Simulation summary

monoclinic C14H26N2O8 (No. 5) by HSE06 → calculated lowest direct bandgap 4.61 eV, calculated band gap including spin-orbit coupling 4.55 eV
monoclinic RuPdMnO6 (No. 15) by HSE06 → calculated lowest direct bandgap 1.66 eV